Calculated properties

With PBEsol, we obtain for randomly located titanium vacancy defects (V_Ti) in TiAl (titanium aluminide) (P4/mmm) (2.9 defects per 100 lattice sites, i.e. 6% of the Ti sublattice) a shortest Ti–Ti distance of 2.74 angstrom, a closest Ti···Al contact of 2.73 angstrom and a shortest Al–Al distance of 2.73 angstrom.
With PBEsol, we obtain for randomly located titanium vacancy defects (V_Ti) in TiSi$_{2}$ (titanium disilicide) (Cmcm) (12.1 defects per 100 lattice sites, i.e. 36% of the Ti sublattice) (remark: a cell changed shape, which a film might not allow) a shortest Ti–Ti distance of 2.95 angstrom, a closest Ti···Si contact of 2.46 angstrom and a shortest Si–Si distance of 2.32 angstrom.